DFT results

LaIr2SnSb [P4/nmm] was studied in DFT (PBEsol), where its stiffness matrix element C33 equals 218.1 GPa, its stiffness matrix element C44 equals 46.94 GPa, its ν (Hill average) equals 0.362, its longitudinal wave velocity of the polycrystalline aggregate equals 4.128 km/s, its polycrystalline transverse sound velocity equals 1.921 km/s and its Debye characteristic temperature from elastic data equals 232.5 K.

Within DFT (PBEsol), Fe2Co [P-3m1] is found to have a stiffness matrix element C33 of 393.5 GPa, a stiffness matrix element C44 of 95.85 GPa, a maximum site-projected spin moment of 2.553 μ_B, a ν (Hill average) of 0.288, a longitudinal wave velocity of the polycrystalline aggregate of 6.460 km/s and a polycrystalline transverse sound velocity of 3.522 km/s.

Within DFT (PBEsol), Y4Ge2N [I4/mmm] is found to have a stiffness matrix element C33 of 160.0 GPa, a stiffness matrix element C44 of 34.48 GPa, a ν (Hill average) of 0.264, a longitudinal wave velocity of the polycrystalline aggregate of 5.306 km/s, a polycrystalline transverse sound velocity of 3.004 km/s and a Debye characteristic temperature from elastic data of 353.9 K.

Zr2Si2TeSe [P4mm] was studied in DFT (PBEsol), where its stiffness matrix element C33 equals 82.33 GPa, its stiffness matrix element C44 equals 68.13 GPa and its ν (Hill average) equals 0.199.

Zn4Se2STe [I-42m] was studied in DFT (PBEsol), where its stiffness matrix element C33 equals 88.29 GPa, its stiffness matrix element C44 equals 40.08 GPa, its Γ-point frequency of the computational cell's topmost phonon branch equals 298.8 cm^-1, its energy relative to the composition-weighted average of Zn4Se3Te and Zn4S3Te in their I-42m forms equals -2.516 meV atom⁻¹, its ν (Hill average) equals 0.305 and its longitudinal wave velocity of the polycrystalline aggregate equals 4.415 km/s.

Within DFT (PBEsol), Mg2Pd3Sn2 [R3m] is found to have a stiffness matrix element C33 of 169.6 GPa, a stiffness matrix element C44 of 34.80 GPa, a ν (Hill average) of 0.350, a longitudinal wave velocity of the polycrystalline aggregate of 4.375 km/s, a polycrystalline transverse sound velocity of 2.102 km/s and a Debye characteristic temperature from elastic data of 267.8 K.

Hf2Co2Au [P4/mbm] was studied in DFT (PBEsol), where its stiffness matrix element C33 equals 217.4 GPa, its stiffness matrix element C44 equals 81.18 GPa, its ν (Hill average) equals 0.342, its longitudinal wave velocity of the polycrystalline aggregate equals 4.264 km/s, its polycrystalline transverse sound velocity equals 2.088 km/s and its Debye characteristic temperature from elastic data equals 280.9 K.

Within hybrid DFT (HSE06), Ru8GeSi7 [P4/mmm] is found to have a stiffness matrix element C33 of 562.7 GPa, a stiffness matrix element C44 of 69.32 GPa and a ν (Hill average) of 0.333.

CaHfIr [P4/nmm] was studied in DFT (PBEsol), where its stiffness matrix element C33 equals 81.57 GPa, its stiffness matrix element C44 equals 11.41 GPa, its ν (Hill average) equals 0.380, its longitudinal wave velocity of the polycrystalline aggregate equals 3.257 km/s, its polycrystalline transverse sound velocity equals 1.432 km/s and its Debye characteristic temperature from elastic data equals 167.3 K.

TaCo6Ge6 [P6/mmm] was studied in DFT (PBEsol), where its stiffness matrix element C33 equals 459.4 GPa, its stiffness matrix element C44 equals 97.44 GPa, its ν (Hill average) equals 0.265, its longitudinal wave velocity of the polycrystalline aggregate equals 6.009 km/s, its polycrystalline transverse sound velocity equals 3.399 km/s and its Debye characteristic temperature from elastic data equals 484.8 K.

Within DFT (PBEsol), CaNiO3 [R-3c] is found to have a stiffness matrix element C33 of 256.0 GPa, a stiffness matrix element C44 of 15.59 GPa, a ν (Hill average) of 0.423, a longitudinal wave velocity of the polycrystalline aggregate of 6.652 km/s, a polycrystalline transverse sound velocity of 2.426 km/s and a Debye characteristic temperature from elastic data of 380.9 K.

NbPdSi [P-62m] was studied in DFT (PBEsol), where its stiffness matrix element C33 equals 293.4 GPa, its stiffness matrix element C44 equals 129.7 GPa, its ν (Hill average) equals 0.290, its longitudinal wave velocity of the polycrystalline aggregate equals 6.433 km/s, its polycrystalline transverse sound velocity equals 3.501 km/s and its Debye characteristic temperature from elastic data equals 472.8 K.